When Fe incorporated on the Si sublattice in zinc-blende Si₀.₅Ge₀.₅ in F-43m (an ordered alloy, charge 0, spin 2, about C3v symmetry, nucleus: Si with 4 Ge at 2.39 to 2.40 Å, 7.86 Å from the atom with the most spin, mean of 6 alike) is calculated with DD-PBE0 on HSE06 geometries (remark: the isotropic part lacks core polarization), the isotropic hyperfine interaction with the ²⁹Si nucleus is -1.31 MHz and the b(²⁹Si) (A∥ = a + 2b) is -0.35 MHz.

When the vacancy–Al complex (V_C–Al_Si) in 3C-silicon carbide (3C polytype, charge 0, spin 1/2, about Cs symmetry, nucleus: Si with 4 C at 1.87 to 1.89 Å, 3.02 Å from the atom with the most spin, mean of 2 alike) is calculated with DD-PBE0 on HSE06 geometries (remark: the isotropic part lacks core polarization), the isotropic hyperfine interaction with the ²⁹Si nucleus is -22.4 MHz and the b(²⁹Si) (A∥ = a + 2b) is -2.06 MHz.

We ran DD-PBE0 on HSE06 geometries on the O–Te complex (Oᵢ–Te_Si) in silicon (charge +1, spin 1/2, about Cs symmetry, nucleus: Si with 3 Si at 2.32 to 2.35 Å and 1 Te at 2.68 Å, with the most spin, mean of 2 alike) (remark: probably depends on the cell's size; the isotropic part lacks core polarization) and found that its isotropic hyperfine interaction with the ²⁹Si nucleus is -22.5 MHz and its b(²⁹Si) (A∥ = a + 2b) is -12.5 MHz.

When the Mg–C complex (Mg_Si–C_N) in beta-silicon nitride in P6₃/m (charge 0, spin 1/2, on the N site with 3 Si at a mean 1.73 Å, about C1 symmetry, nucleus: Si with 3 N at 1.71 to 1.73 Å and 1 C at 1.91 Å, 1.91 Å from the atom with the most spin, the lower in isotropic coupling's size of 2 such) is calculated with DD-PBE0 on HSE06 geometries (remark: the isotropic part lacks core polarization), the isotropic hyperfine interaction with the ²⁹Si nucleus is 16.1 MHz and the b(²⁹Si) (A∥ = a + 2b) is -2.08 MHz.

We ran r2SCAN on HSE06 geometries on the S–Hf complex (S_O–Hf_Si) in quartz (silica) in P3₂21 (charge -1, spin 1/2, about C1 symmetry, nucleus: Si with 3 O at 1.64 to 1.66 Å and 1 S at 2.06 Å, 3.03 Å from the atom with the most spin) (remark: this charge is never the stable one; the isotropic part lacks core polarization) and found that its isotropic hyperfine interaction with the ²⁹Si nucleus is -50.0 MHz and its b(²⁹Si) (A∥ = a + 2b) is -13.4 MHz.

We ran r2SCAN on HSE06 geometries on the vacancy–Ti complex (V_Hf–Ti_Hf) in hafnon (hafnium silicate) (charge -1, spin 1/2, about C1 symmetry, nucleus: Si with 4 O at 1.58 to 1.66 Å, 3.21 Å from the atom with the most spin) (remark: this charge is never the stable one; the isotropic part lacks core polarization) and found that its isotropic hyperfine interaction with the ²⁹Si nucleus is 2.87 MHz and its b(²⁹Si) (A∥ = a + 2b) is -0.33 MHz.

We ran DD-PBE0 on HSE06 geometries on the F–Al complex (F_O–Al_Si) in sinoite (disilicon dinitride oxide) (charge -1, spin 1/2, about C1 symmetry, nucleus: Si with 3 N at 1.75 to 1.78 Å and 1 F at 1.93 Å, with the most spin) (remark: this charge is never the stable one; the isotropic part lacks core polarization) and found that its isotropic hyperfine interaction with the ²⁹Si nucleus is -683 MHz and its b(²⁹Si) (A∥ = a + 2b) is -41.7 MHz.